Computed values

According to DFT-HSE06, tetragonal Zr<sub>4</sub>PdPt<sub>3</sub>In<sub>8</sub> (I4/mmm) has a density of states N(E) averaged over approximately E<sub>F</sub> ± 0.4 eV of 0.352 states/eV per atom.
According to DFT-r2SCAN, monoclinic Ti<sub>2</sub>Nb<sub>6</sub>GaB<sub>7</sub> (Cm) (closely spaced dopants) has a density of states N(E) averaged over approximately E<sub>F</sub> ± 0.4 eV of 0.293 states/eV per atom and an E<sub>int</sub> of the pair (< 0 for attraction) of 0.215 eV.